{"formula": "IrPt on amorphous SiO2", "xc": "r²SCAN with HSE06 band edges", "remark": "a learned potential made the glass; doubtful", "hole barrier [eV]": 4.20}
{"formula": "Ga0.125In0.875As/Al0.6875Ga0.3125As0.5Sb0.5 heterojunction, pseudomorphic on InP(001)", "xc": "HSE06+SOC", "electron barrier from the first layer into the second [eV]": 1.19, "hole barrier from the first layer into the second [eV]": -0.00141, "calculated first layer's gap [eV]": 0.369, "calculated second layer's gap [eV]": 1.56}